Simulation summary

InSn₃Te₄ [P4/mmm] by r2SCAN -> density of states within about 0.4 eV of the Fermi level 0.240 states/eV per atom
La₂Pt₃AuSi₄ [P-4m2], neutral native lanthanum interstitial, supercell size: 30 atoms by PBEsol -> density of states within about 0.4 eV of the Fermi level 0.361 states/eV per atom
K₃AlO₃ [C2/m], lead at the aluminum position, sublattice concentration 1/4 by HSE06 -> substitution energy 6.55 eV
Sc₅S₇ [C2/m], neutral vacancy on the sulfur sublattice (site 2 of 4), supercell size: 36 atoms by r2SCAN -> mean outward shift of the defect site's first shell of neighbours 0.048 Å, largest shift of a host atom 0.131 Å
Mg₂Ti₄CN(11-20) [P-3m1], 4.6 Å thick by PET-MAD-S 1.6 (machine-learned potential) -> surface energy 2.15 J/m2
V5Au [Cmmm], Pd substituting for Au, 1 in 4 by HSE06 -> substitution energy -0.44 eV
KFeMo₂O₈(10-10) [P-3m1], 4.9 Å thick by r2SCAN+rVV10 -> electron affinity 5.43 eV
Rb4KI5 [I4/mmm], (001) surface, 18.1 Å film by N12 -> ionization energy 5.29 eV
Ti₃AlO [Cmcm], neutral vacancy on the aluminum sublattice, supercell size: 30 atoms by r2SCAN -> mean outward shift of the defect site's first shell of neighbours -0.009 Å, largest shift of a host atom 0.053 Å
MgPtIn(100) [I4mm], 12.1 Å thick by r2SCAN -> mean distance to the nearest neighbour 2.729 Å, distance between the film's outermost nuclei 10.76 Å, shortest distance between two atoms 2.657 Å
HfPdNi [I4mm] by PET-OMat-S (machine-learned potential) (remark: without LO-TO splitting) -> highest zone-center phonon frequency 188 cm-1
KScSe₂, (11-20) thin film, ≈14-Å-thick layer with the outermost K substituted by Ag, indices in the ordered crystal's lattice basis by LDA -> ionization energy 5.60 eV
brookite TiO2 [Pbca], (010) surface, 9.2 Å film by HSE06 -> computed band gap 4.13 eV; vs lab value: bulk TiO2 (brookite, Pbca): band gap = 3.2 eV
Cs2SnBr4I2 [I4/mmm], (100) surface, 11.9 Å film by r2SCAN -> ionization energy 6.56 eV
LaRh₂(10-10) [P6₃/mmc], 9.3 Å thick by HSE06 (remark: doubtful: it includes the strain energy of another functional's geometry) -> surface energy 1.40 J/m2
Hf3ZrS8 [R-3m] by HSE06+D3 -> volume 23.3 Å³/atom
TiSe₂ [C2/m], tantalum at the titanium position, sublattice concentration 1/12 by rev-vdW-DF2 -> density of states within about 0.4 eV of the Fermi level 0.390 states/eV per atom
Y₃AlO₆ [R-3], neutral interstitial lithium atom, supercell size: 40 atoms by PBEsol (remark: doubtful: the moment doesn't fit the electron count, so bands are partly filled on this k-mesh) -> computed widest gap near the Fermi level 4.497 eV, computed gap between filled and empty levels 0.000 eV
Ni5Si [Cmmm], (010) surface, 15.3 Å film by PBEsol -> mean distance to the nearest neighbour 2.397 Å, distance between the film's outermost nuclei 13.46 Å, shortest distance between two atoms 2.364 Å
ordered Mg₀.₂Cd₀.₄Hg₀.₄S [I-4m2], antimony at the magnesium position, sublattice concentration 1/5 by SevenNet-0 (machine-learned potential) -> substitution energy 2.41 eV
ordered PtS₀.₇₅SeTe₀.₂₅ [Cm], neutral antisite selenium on the sulfur sublattice (site 1 of 3), supercell size: 24 atoms by r2SCAN+rVV10 -> mean outward shift of the defect site's first shell of neighbours 0.036 Å, largest shift of a host atom 0.091 Å
Ca₂AlF₈(100) [C2/m], 8.8 Å thick by WC (remark: doubtful: it includes the strain energy of another functional's geometry) -> surface energy 0.54 J/m2
AgCuAl [P21/m] by optPBE-vdW -> density of states within about 0.2 eV of the Fermi level 0.268 states/eV per atom
cubic antiperovskite Na₃SeH by rVV10 -> bulk modulus 29 GPa